Calculated properties

We ran r²SCAN on SrRuGe3 (space group P63/mmc, #194) and found that its lattice constant a is 6.159 Å, its lattice constant c is 5.904 Å, its density is 6.963 g/cm³, its mean distance to the nearest neighbour is 2.642 Å and its shortest distance between two atoms is 2.530 Å.
When RhNi3Si2 (110) (space group Pmc21, #26) (9.6 Å film) is calculated with PBEsol, the work function is 4.75 eV.
We ran PBEsol on a neutral Zn antisite on the Mg site (Zn(Mg)) in MgLa2Zn (space group Fm-3m, #225) (32-atom cell, from the pure elements) and found that its defect formation energy is -0.56 eV.
When LaCrS3 (001) (space group Pnma, #62) (13.0 Å film) is calculated with HSE06, the calculated band gap is 1.12 eV.
We ran r²SCAN on Hf2CuIn (100) (space group I4/mmm, #139) (8.8 Å film) and found that its work function is 4.12 eV.
We ran r2SCANh on Sc4H11F (space group Cm, #8) and found that its calculated widest gap near the Fermi level is 0.627 eV and its calculated gap between filled and empty levels is 0.627 eV.
When an Al dopant on an In site (Al(In)) in ZrIr2In (space group I4/mmm, #139) (1 in 8) is calculated with BLYP, the density of states within about 0.4 eV of the Fermi level is 0.267 states/eV per atom.
When Cl substituting for O in YAsO (space group Cm) (1 in 10) is calculated with SevenNet-l3i5 (machine-learned potential) (remark: doubtful), the substitution energy is 3.55 eV.
When V7Pt (100) (space group I4/mmm, #139) (8.4 Å film) is calculated with r²SCAN, the surface energy is 2.82 J/m2.
When the (11-20) surface of KMnVF6 (space group P312) (10.9 Å film) is calculated with WC, the electron affinity is 4.21 eV.
When Ti2Ir (space group I4/mmm) is calculated with PBEsol, the energy of formation is -0.73 eV/atom.
We ran sX-LDA on LiCaGaF6 (11-20) (space group P312, #149) (5.1 Å film) and found that its ionization energy is 10.55 eV.
We ran BEEF-vdW on TaMnRh6 (space group P4/mmm, #123) and found that its density of states within about 0.4 eV of the Fermi level is 1.032 states/eV per atom, its spin polarisation near the Fermi level is 17.19 % and its largest spin moment on one atom is 3.524 μB.
When Ru3Al2B2 (100) (space group Cmmm, #65) (4.5 Å film) is calculated with PBEsol, the density of states within about 0.2 eV of the Fermi level is 0.831 states/eV per atom.
We ran r²SCAN on Sb2Se2Te (space group R-3m, #166) and found that its calculated widest gap near the Fermi level is 0.543 eV and its calculated gap between filled and empty levels is 0.543 eV.
When a Co dopant on a Mn site (Co(Mn)) (next to 4 Mn and 4 Si) in Mn3Si (space group Fm-3m, #225) (1 in 24) is calculated with PBEsol+DMFT, the largest lasting moment of a d shell in the paramagnet is 2.249 μB and the largest instantaneous moment of a d shell is 2.716 μB.